First-principles data

Pt3Pb2Se2 in Cmcm
functional: r2SCAN+rVV10
modulus of elasticity in shear: 17 GPa
Young modulus: 48 GPa